DFT results

* diffusion of the pair of substitutional P and a vacancy on Ni sites along the (110) twin boundary in MnP-type NiSi: r²SCAN (remark: not checked against measurements; the defect's lowest form includes an antisite, and might come apart) E_seg relative to the same defect in bulk NiSi (negative = bound) -0.87 eV